Computed values

Cu₂IrHf in P4/mmm, #123; GGA-PBEsol; elastic Debye temperature θ_D: 284.8 K
K₂RbTeH in P4/mmm, #123; GGA-PBEsol; elastic Debye temperature θ_D: 203.5 K
GaIrRuV in F-43m, #216; DFT-LDA; elastic Debye temperature θ_D: 308.8 K
SrCaSbI in R3m; GGA-PBEsol; elastic Debye temperature θ_D: 183.8 K
MoPtAl2 in P4/mmm; GGA-PBEsol; elastic Debye temperature θ_D: 355.4 K
LaScO₃ (lanthanum scandium oxide) in P2₁/m, #11; r²SCAN; elastic Debye temperature θ_D: 414.6 K
ZrAuAl2 in P4/mmm; HSE; elastic Debye temperature θ_D: 370.4 K
AgPd₂V in P4/mmm, #123; HSE; elastic Debye temperature θ_D: 304.2 K
Cu₂HgSiS₂Se₂ in Fmm2, #42; r²SCAN; elastic Debye temperature θ_D: 263.1 K
ScAgNa₂Cl₆ in R-3, #148; BEEF-vdW; elastic Debye temperature θ_D: 201.7 K
NiMoGe in P-6m2, #187; HSE; elastic Debye temperature θ_D: 404.5 K
ZnLiH₃ in R-3c, #167; MACE-MPA-0 (machine-learned potential); elastic Debye temperature θ_D: 424.8 K
AlGeSb in P-3m1, #164; HSE; elastic Debye temperature θ_D: 305.9 K
AlGaInAs₃ in Cm, #8; PET-OMAD-S (machine-learned potential); elastic Debye temperature θ_D: 283.7 K
Zn₂AgBa in R-3m, #166; GGA-PBEsol; elastic Debye temperature θ_D: 174.2 K
Pd₂Mg₃Ca₂ in C2/m, #12; GGA-PBEsol; elastic Debye temperature θ_D: 290.3 K